DFT results

The reaction O-H* + SiMe3Cl + H2O → O-SiMe3* + HCl + H2O (first ligand exchange) on α-cristobalite SiO2(101) with 4.9 single silanols per nm² (1.63 nm² cell) was studied in ωB97M-V//r2SCAN+rVV10 (remark: not checked against measurements), where its ΔE_coads, both molecules before reaction, negative means bound equals -1.26 eV, its reaction energy from separated reactants to separated products equals -0.28 eV, its energy of reaction from isolated reactants to isolated products, at the best site identified equals -0.36 eV, its reaction energy to the adsorbed product state, referenced to the separated reactants, before desorption equals -1.08 eV and its desorption energy E_des of both volatile products equals 0.80 eV.
Within B2GP-PLYP-D3(BJ)//ωB97X-D3(BJ), the gas-phase dissociation GaMe3(PMe3) → GaMe2(PMe3) + CH3 (remark: not checked against measurements) is found to have a 0 K bond dissociation energy of 3.21 eV.
Within HSE06 on r2SCAN+rVV10 geometries, Sc-substituted m-phase ZrO2 (P21/c) with a Sc cation fraction of 6.25% and a compensating O-vacancy fraction of 1.56% (epitaxially strained to the (001) plane of the polar phase at 0% biaxial strain, in its own lowest-energy orientation, single Zr30Sc2O63 SQS) (remark: not checked against measurements) is found to have a total energy difference with respect to the Pca2_1 ferroelectric film of -53.2 meV per formula unit.
Within ωB97X-D3(BJ), gaseous MoO2Br⁻ (triplet, anion of: bromodioxomolybdenum) (remark: a ground state's spin is unsure) is found to have an ω_harm (mode 1 of 6, numbered by increasing wavenumber) of 119 1/cm, an ω_harm (mode 2 of 6, numbered by increasing wavenumber) of 126 1/cm, an ω_harm (mode 3 of 6, numbered by increasing wavenumber) of 209 1/cm, an ω_harm (mode 4 of 6, numbered by increasing wavenumber) of 332 1/cm, an ω_harm (mode 5 of 6, numbered by increasing wavenumber) of 913 1/cm and an ω_harm (mode 6 of 6, numbered by increasing wavenumber) of 985 1/cm.
Within B2GP-PLYP-D3(BJ)//ωB97X-D3(BJ), the gas-phase dissociative ionization e⁻ + BMe(NH3) → B(NH3) + CH3⁺ + 2 e⁻ (remark: not checked against measurements) is found to have a thermochemical threshold at 0 K of 13.42 eV.
Within LDA, perovskite-type SrCeO3 (relaxed to zero stress, Pnma symmetry, referred to the pseudocubic cell with a ≤ b ≤ c) (remark: the same calculation in PBEsol on the r2SCAN+rVV10 structure missed its lab check) is found to have an electronic contribution to the permittivity along a of 5.22, an optical dielectric constant along the b axis of 5.32 and a high-frequency dielectric constant along c of 5.32.
Within r2SCAN+rVV10, N2H4(ads) on freestanding ML-WSe2 (associative (non-dissociative) adsorption at 0.66 nm⁻²) is found to have a surface deformation energy of 0.00 eV, a deformation energy of the adsorbate of -0.01 eV, an adsorbate-surface interaction energy E_int at the adsorbed geometry of -0.26 eV, a nonlocal dispersion contribution to the adsorption energy of -0.15 eV, a ΔZPE_ads of 0.01 eV and a highest harmonic wavenumber of the adsorbate of 3544 1/cm.
Within RPBE on rescaled rev-vdW-DF2 geometries, substitutional In at the Ti site 1.3 Å below the Al-terminated γ-TiAl(110) surface (indices in the basis of the four-atom cell's lattice vectors) (remark: the same calculation in rev-vdW-DF2 missed its lab check on pure metals) is found to have an E_form(In_Ti) with respect to InH3(g) − 3/2 H2(g) and solid Ti of -1.37 eV and a seg. energy (ref. like site at depth 4.2 Å, negative favors this site) of -0.66 eV.
Within B2GP-PLYP-D3(BJ)//ωB97X-D3(BJ), the gas-phase dissociation α-terpinene → C10H15 (SMILES C[C](C)C1=CC=C(C)CC1) + H (parent molecule: 1-isopropyl-4-methyl-1,3-cyclohexadiene) (remark: not checked against measurements; spin-contaminated) is found to have a 0 K bond dissociation energy of 3.29 eV.
bulk GaAs (F-43m) in which N substitutes for 6.25% of the As (N_N = 1.4×10²¹ cm⁻³) (periodically repeated neutral dopants, lattice constants fixed at the undoped r2SCAN values, no SOC) was studied in TASK on r2SCAN geometries (remark: not checked against measurements), where its calculated host Eg without dopants equals 1.537 eV and its calculated gap between occupied and unoccupied bands of the doped supercell at the sampled k-points equals 0.792 eV.
Within HSE06 on r2SCAN geometries, an H atom (neighbours Ga at 1.57 Å (which has 3 O), In at 2.35 Å (5 O); nearest O at 2.48 and 2.73 Å) at an O vacancy holding two H (charge +2; as one H on metal and a hydroxyl; the missing O was bonded to 2 In and 1 Ga; nearest metals Ga at 1.8 Å, In at 2.4 Å, Zn at 2.9 Å, In at 3.0 Å and In at 3.7 Å) in amorphous phase of InGaZnO4 (270 K/ps quench) (remark: such values missed their lab check, which had only other elements; a learned potential made the glass) is found to have a ²H quadrupole coupling constant C_Q of 0.088 MHz and a ηQ of 0.02.
the gas-phase DEA pathway from GaCl(OH) to the fragment anion OH⁻ and its neutral counterpart GaCl was studied in B2GP-PLYP-D3(BJ)//ωB97X-D3(BJ) (remark: not checked against measurements), where its thermochemical threshold at 0 K equals 0.34 eV.